Crystal, Symmetry, Case, Method, Remark, Result
orthorhombic SrAg₂Hg, No. 63, "uniaxial strain ∥ [001]: +3.6%, transverse dimensions constant", PBE, -, mean NN distance 3.017 Å; shortest Sr nearest-neighbour distance 3.324 Å; longest Sr–neighbour distance in the first coordination sphere 4.269 Å
cubic ScBi, No. 225, lattice fixed to that of ScSb, PBE, -, mean NN distance 2.945 Å; mean bond length between the Bi site and its 6 nearest neighbours 2.945 Å
tetragonal Hf₂TiO₆, No. 139, lattice fixed to that of Hf₂ZrO₆, PBEsol, -, mean NN distance 2.173 Å; mean bond length between the Ti site and its 8 nearest neighbours 2.157 Å
monoclinic Cr₃Ru₃P₂, No. 6, lattice fixed to that of Mo₃Ru₃P₂, PBEsol, doubtful, mean NN distance 2.402 Å; first-shell ⟨d⟩ at the Cr site 2.731 Å
Sr3BAsO3, P63/mmc, on the lattice of Ba3BAsO3, PBE, -, mean NN distance 2.152 Å; first-shell ⟨d⟩ at the Sr site 2.721 Å
orthorhombic Si₃Ge₂Sn, No. 44, "(001) biaxial strain, ε_∥ = +1%, ε_⊥ = 0", PBE, -, mean NN distance 2.477 Å; shortest Sn nearest-neighbour distance 2.596 Å; longest Sn–neighbour distance in the first coordination sphere 2.631 Å
Co3Ni2Si10, C2/m, +2.25% shear strain between [100] and [010], LDA, -, mean NN distance 2.273 Å; shortest Ni nearest-neighbour distance 2.286 Å; longest Ni–neighbour distance in the first coordination sphere 2.321 Å
trigonal PdPtTe₂, No. 164, "uniaxial strain ∥ [11̄00]: +2.4%, transverse dimensions constant", PBEsol, -, mean NN distance 2.785 Å; shortest Pt nearest-neighbour distance 2.780 Å; longest Pt–neighbour distance in the first coordination sphere 2.813 Å
trigonal V₂S₂SeTe, No. 156, lattice fixed to that of Mo₂S₂SeTe, PBE+D3(BJ), -, mean NN distance 2.458 Å; mean bond length between the V site and its 6 nearest neighbours 2.479 Å
WSTe, -, "nanosheet, isotropic in-plane strain of +0.5%", PBE, -, mean NN distance 2.541 Å; thickness d from the bottommost to the topmost atom 3.380 Å; shortest W nearest-neighbour distance 2.448 Å; longest W–neighbour distance in the first coordination sphere 2.729 Å
spinel MgRh2O4, Fd-3m, "+2% biaxial strain in the (111) plane, other dimensions held", PBEsol, -, mean NN distance 2.051 Å; shortest Mg nearest-neighbour distance 2.036 Å; longest Mg–neighbour distance in the first coordination sphere 2.054 Å
SnGe, C2/m, "+4.5% biaxial strain in the (010) plane, other dimensions held", PBEsol, -, mean NN distance 2.776 Å; shortest Sn nearest-neighbour distance 2.884 Å; longest Sn–neighbour distance in the first coordination sphere 3.593 Å